Mo single atom on a free-standing 1H-WS2 monolayer with a single O-for-S substitution in the top S layer, at the top of the penetration barrier by r²SCAN+rVV10 => shortest Mo–W interatomic distance 2.42 Å, deformation energy, E_def, of the 2D sheet 8.18 eV